DFT results

r2SCAN+U run on rhombohedral Co3 F6 O6 Sb4 [No. 146] finished: Vzz at the Co nucleus = 10.0 ×10²¹ V/m², Co quadrupolar asymmetry parameter ηQ = 0.66, Co quadrupolar coupling magnitude = 102 MHz, max. NQR freq. (Co) = 20.9 MHz
r2SCAN+rVV10 run on triclinic erbium nickel iodide (Er₆NiI₁₀) [No. 2] finished: C45 = 0.0 GPa, C46 = -0.8 GPa, C56 = -0.3 GPa
DFT-r2SCAN run on tetragonal V-Cu-Zn-Al compound VCu₄ZnAl₂ [No. 123] finished: nearest-neighbour bond length d(Cu–Al) = 2.53 Å, nearest-neighbour bond length d(Cu–Zn) = 2.53 Å, nearest-neighbour bond length d(V–Cu) = 2.60 Å
r2SCAN+rVV10 run on orthorhombic yttrium ruthenium telluride (Y₄RuTe₃) [No. 65] finished: interband imaginary permittivity ε″ at 0.5 eV = 15, interband imaginary permittivity ε″ at 0.75 eV = 7.9, interband imaginary permittivity ε″ at 1 eV = 3.8, interband imaginary permittivity ε″ at 1.25 eV = 2.0, interband imaginary permittivity ε″ at 1.5 eV = 4.1, interband imaginary permittivity ε″ at 2 eV = 8.9